Calculated properties

amorphous InGaZnO4, O atom (neighbours Ga at 1.87 Å (which has 4 O), Zn at 1.95 Å (4 O), Zn at 2.24 Å (5 O), In at 2.26 Å (6 O); 2.58 Å from the defect) at an O vacancy (charge +2; the missing O was bonded to 1 In, 1 Ga and 2 Zn; nearest metals Zn at 2.2 Å, Zn at 2.4 Å, Ga at 2.5 Å, In at 2.6 Å and Ga at 3.5 Å), 1 eV smearing, energy calibration from the experimental ZnO peak position by r2SCAN with half a core hole (remark: not checked against measurements; a learned potential made the glass) → O K-edge σ_abs at peak 1 of 3 1.21 Mb, oxygen K-edge photoabsorption cross section at peak 2 of 3 0.86 Mb, oxygen K-edge X-ray absorption cross section at peak 3 of 3 0.55 Mb
a-InGaO (In:Ga = 1:2), O atom (neighbours Ga at 1.90 Å (which has 5 O), Ga at 1.91 Å (5 O), In at 2.15 Å (5 O)), melt-quench model no. 5, without defects, 1 eV smearing, energy calibration from the experimental ZnO peak position by LAK with a full core hole on r2SCAN geometries (remark: not checked against measurements; a learned potential made the glass) → O K-edge σ_abs at peak 1 of 3 1.02 Mb, oxygen K-edge photoabsorption cross section at peak 2 of 3 0.58 Mb, oxygen K-edge X-ray absorption cross section at peak 3 of 3 0.86 Mb
a-InGaO (In:Ga = 1:5), O atom (neighbours Ga at 1.90 Å (which has 4 O), Ga at 1.93 Å (4 O), Ga at 1.98 Å (4 O); 3.88 Å from the defect) at an O vacancy (charge +2; the missing O was bonded to 3 Ga; nearest metals Ga at 2.0 Å, Ga at 2.1 Å, Ga at 2.5 Å, In at 3.0 Å and Ga at 3.3 Å), 1 eV smearing, energy calibration from the experimental ZnO peak position by LAK with a full core hole on r2SCAN geometries (remark: not checked against measurements; a learned potential made the glass) → O K-edge σ_abs at peak 1 of 2 1.48 Mb, oxygen K-edge photoabsorption cross section at peak 2 of 2 0.93 Mb
amorphous mixed oxide of indium, gallium and zinc in the atomic proportions 3:1:1, O atom (neighbours Zn at 2.10 Å (which has 4 O), In at 2.10 Å (5 O), In at 2.18 Å (5 O), In at 2.24 Å (6 O)), melt-quench model no. 5, without defects, 1 eV smearing, energy calibration from the experimental ZnO peak position by LAK with a full core hole on r2SCAN geometries (remark: not checked against measurements; a learned potential made the glass) → O K-edge σ_abs at peak 1 of 4 0.96 Mb, oxygen K-edge photoabsorption cross section at peak 2 of 4 0.67 Mb, oxygen K-edge X-ray absorption cross section at peak 3 of 4 0.68 Mb, O K-edge XAS peak cross-section (peak 4 of 4) 0.47 Mb
amorphous Ga-Zn oxide (Ga:Zn = 2:1), O atom (neighbours Ga at 1.81 Å (which has 4 O), Zn at 1.93 Å (4 O), Zn at 1.95 Å (4 O)), defect-free, quenched sample 7, 1 eV broadening, energy scale calibrated to ZnO's measured peak by r2SCAN with half a core hole (remark: not checked against measurements; a learned potential made the glass) → O K-edge σ_abs at peak 1 of 3 1.12 Mb, oxygen K-edge photoabsorption cross section at peak 2 of 3 0.80 Mb, oxygen K-edge X-ray absorption cross section at peak 3 of 3 0.50 Mb
a-GaZnO (Ga:Zn = 5:1), O atom (neighbours Ga at 1.86 Å (which has 4 O), Ga at 1.90 Å (5 O), Ga at 1.99 Å (5 O)), melt-quench model no. 5, without defects, 1 eV smearing, energy calibration from the experimental ZnO peak position by r2SCAN with half a core hole (remark: not checked against measurements; a learned potential made the glass) → O K-edge σ_abs at peak 1 of 2 1.45 Mb, oxygen K-edge photoabsorption cross section at peak 2 of 2 0.70 Mb
a-InGaO (In:Ga = 3:1), O atom (neighbours In at 2.04 Å (which has 5 O), In at 2.12 Å (6 O), In at 2.21 Å (6 O)), melt-quench model no. 8, without defects, 1 eV smearing, energy calibration from the experimental ZnO peak position by LAK with a full core hole on r2SCAN geometries (remark: not checked against measurements; a learned potential made the glass) → O K-edge σ_abs at peak 1 of 3 0.73 Mb, oxygen K-edge photoabsorption cross section at peak 2 of 3 0.86 Mb, oxygen K-edge X-ray absorption cross section at peak 3 of 3 0.41 Mb
amorphous mixed oxide of indium, gallium and zinc in the atomic proportions 2:3:1, O atom (neighbours Ga at 1.86 Å (which has 4 O), In at 2.04 Å (5 O), In at 2.31 Å (5 O); 1.98 Å from the defect) at an O vacancy (charge +2; the missing O was bonded to 1 In and 2 Ga; nearest metals Ga at 2.2 Å, In at 2.2 Å, Ga at 2.8 Å, Zn at 3.0 Å and In at 3.1 Å), 1 eV smearing, energy calibration from the experimental ZnO peak position by LAK with a full core hole on r2SCAN geometries (remark: not checked against measurements; a learned potential made the glass) → O K-edge σ_abs at peak 1 of 4 1.19 Mb, oxygen K-edge photoabsorption cross section at peak 2 of 4 0.61 Mb, oxygen K-edge X-ray absorption cross section at peak 3 of 4 0.58 Mb, O K-edge XAS peak cross-section (peak 4 of 4) 0.44 Mb
amorphous In-Ga oxide (In:Ga = 2:1), O atom (neighbours Ga at 1.87 Å (which has 4 O), Ga at 1.92 Å (5 O), In at 2.10 Å (6 O); 2.48 Å from the defect) at an O vacancy (charge +2; the missing O was bonded to 1 In and 2 Ga; nearest metals Ga at 2.1 Å, In at 2.2 Å, Ga at 2.6 Å, Ga at 2.8 Å and In at 3.6 Å), 1 eV broadening, energy scale calibrated to ZnO's measured peak by r2SCAN with half a core hole (remark: not checked against measurements; a learned potential made the glass; includes a lasting rearrangement of the glass) → O K-edge σ_abs at peak 1 of 4 1.39 Mb, oxygen K-edge photoabsorption cross section at peak 2 of 4 0.74 Mb, oxygen K-edge X-ray absorption cross section at peak 3 of 4 0.76 Mb, O K-edge XAS peak cross-section (peak 4 of 4) 0.47 Mb
a-InZnO (In:Zn = 5:1), O atom (neighbours Zn at 1.98 Å (which has 4 O), In at 2.14 Å (5 O), In at 2.15 Å (6 O), In at 2.39 Å (5 O)), melt-quench model no. 3, without defects, 1 eV smearing, energy calibration from the experimental ZnO peak position by r2SCAN with a full core hole (remark: not checked against measurements; a learned potential made the glass) → O K-edge σ_abs at peak 1 of 4 0.80 Mb, oxygen K-edge photoabsorption cross section at peak 2 of 4 0.82 Mb, oxygen K-edge X-ray absorption cross section at peak 3 of 4 0.74 Mb, O K-edge XAS peak cross-section (peak 4 of 4) 0.46 Mb
amorphous mixed oxide of indium, gallium and zinc in the atomic proportions 1:2:1, O atom (neighbours Ga at 1.84 Å (which has 4 O), Ga at 1.88 Å (5 O), In at 2.18 Å (5 O)), melt-quench model no. 5, without defects, 1 eV smearing, energy calibration from the experimental ZnO peak position by r2SCAN with half a core hole (remark: not checked against measurements; a learned potential made the glass) → O K-edge σ_abs at peak 1 of 3 0.92 Mb, oxygen K-edge photoabsorption cross section at peak 2 of 3 1.15 Mb, oxygen K-edge X-ray absorption cross section at peak 3 of 3 0.50 Mb
amorphous mixed oxide of indium, gallium and zinc in the atomic proportions 1:4:1, O atom (of a hydroxyl; neighbours Ga at 1.87 Å (which has 4 O), In at 2.24 Å (6 O), Zn at 2.49 Å (4 O); H at 0.973 Å; 0.97 Å from the defect) at interstitial H (charge +1; as a hydroxyl; nearest metals Ga at 2.3 Å, Ga at 2.6 Å, In at 2.7 Å, Zn at 3.0 Å and Ga at 3.2 Å), 1 eV smearing, energy calibration from the experimental ZnO peak position by r2SCAN with half a core hole (remark: not checked against measurements; a learned potential made the glass) → O K-edge σ_abs at peak 1 of 2 1.20 Mb, oxygen K-edge photoabsorption cross section at peak 2 of 2 1.32 Mb
amorphous mixed oxide of indium, gallium and zinc in the atomic proportions 5:1:6, O atom (of a hydroxyl; neighbours In at 2.18 Å (which has 5 O), In at 2.26 Å (6 O), In at 2.26 Å (6 O); H at 1.032 Å; 1.03 Å from the defect) at interstitial H (charge +1; as a hydroxyl; nearest metals In at 2.4 Å, Zn at 2.5 Å, In at 2.6 Å, In at 2.7 Å and In at 3.0 Å), 1 eV smearing, energy calibration from the experimental ZnO peak position by LAK with a full core hole on r2SCAN geometries (remark: not checked against measurements; a learned potential made the glass) → O K-edge σ_abs at peak 1 of 3 0.54 Mb, oxygen K-edge photoabsorption cross section at peak 2 of 3 0.64 Mb, oxygen K-edge X-ray absorption cross section at peak 3 of 3 1.22 Mb
a-InZnO (In:Zn = 1:2), O atom (neighbours Zn at 1.91 Å (which has 4 O), Zn at 1.93 Å (4 O), In at 2.15 Å (5 O); 3.14 Å from the defect) at an O vacancy (charge +2; the missing O was bonded to 1 In and 3 Zn; nearest metals Zn at 2.5 Å, In at 2.8 Å, Zn at 2.9 Å, Zn at 3.0 Å and Zn at 3.1 Å), 1 eV smearing, energy calibration from the experimental ZnO peak position by r2SCAN with half a core hole (remark: not checked against measurements; a learned potential made the glass) → O K-edge σ_abs at peak 1 of 5 0.92 Mb, oxygen K-edge photoabsorption cross section at peak 2 of 5 0.87 Mb, oxygen K-edge X-ray absorption cross section at peak 3 of 5 0.65 Mb, O K-edge XAS peak cross-section (peak 4 of 5) 0.61 Mb, O K-edge XAS peak cross-section (peak 5 of 5) 0.64 Mb
amorphous mixed oxide of indium, gallium and zinc in the atomic proportions 5:1:3, O atom (neighbours Zn at 1.95 Å (which has 4 O), In at 2.10 Å (5 O), In at 2.20 Å (5 O), In at 2.37 Å (6 O); 1.8 Å from the defect) at an O vacancy (charge +2; the missing O was bonded to 2 In and 2 Zn; nearest metals Zn at 1.8 Å, Zn at 2.0 Å, In at 2.4 Å, In at 2.4 Å and Ga at 3.1 Å), 1 eV smearing, energy calibration from the experimental ZnO peak position by r2SCAN with half a core hole (remark: not checked against measurements; a learned potential made the glass; includes a lasting rearrangement of the glass) → O K-edge σ_abs at peak 1 of 3 0.97 Mb, oxygen K-edge photoabsorption cross section at peak 2 of 3 1.12 Mb, oxygen K-edge X-ray absorption cross section at peak 3 of 3 0.48 Mb
a-InZnO (In:Zn = 1:5), O atom (neighbours Zn at 1.88 Å (which has 4 O), Zn at 1.94 Å (4 O), Zn at 2.02 Å (4 O), In at 2.15 Å (6 O)), melt-quench model no. 4, without defects, 1 eV smearing, energy calibration from the experimental ZnO peak position by r2SCAN with half a core hole (remark: not checked against measurements; a learned potential made the glass) → O K-edge σ_abs at peak 1 of 2 0.78 Mb, oxygen K-edge photoabsorption cross section at peak 2 of 2 1.43 Mb